the loss of one H atom from adsorbed SiH(CH3)3 to the Ir(111) surface, leaving Si(CH3)3* and H*, at a fluorine precoverage of 11.6 atoms per nm² (1.03 nm² cell) was studied in RPBE//rev-vdW-DF2 (remark: the clean surface's value is doubtful; it binds differently on the clean surface), where its energy of the transition state less that on the clean surface, both relative to the gas equals -0.42 eV.